Simulation summary

r²SCAN gives AlCuMg (No. 74) a share of sunlight that a flat surface absorbs of 28 %, a plasmonic quality −ε1/ε2 at 250 nm of 1.14, a reflectance at 250 nm of 62 % and a transmittance of daylight through a film 10 nm thick of 13 %.
Measurements on CrK2O4 (Pnma) find a refractive index of 1.722 (tarapacaite, α, orthorhombic, single crystal, at 589 nm). r²SCAN, of the electrons alone, at long wavelengths gives tarapacaite (CrK2O4) a refractive index of 1.642 and a birefringence of 0.018.